rutile SnO2 in P42/mnm, Ta on Sn's site next to a vacancy of Sn, in its lowest form at each charge by HSE06 (remark: the supercell may bias an open shell's anisotropy; not checked against measurements) => lowest principal value of the elastic dipole (positive if it expands the crystal) (charge -2, Fermi level at the valence band top) 2.3 eV, middle principal value of the elastic dipole (positive if it expands the crystal) (charge -2, Fermi level at the valence band top) 6.7 eV, highest principal value of the elastic dipole (positive if it expands the crystal) (charge -2, Fermi level at the valence band top) 13.6 eV
wurtzite GaN, Mg_Ga–Be_i complex, in its lowest form at each charge by HSE06 (remark: not checked against measurements) => lowest principal value of the elastic dipole (positive if it expands the crystal) (charge +1, Fermi level at the valence band top) 6.6 eV, middle principal value of the elastic dipole (positive if it expands the crystal) (charge +1, Fermi level at the valence band top) 9.4 eV, highest principal value of the elastic dipole (positive if it expands the crystal) (charge +1, Fermi level at the valence band top) 11.9 eV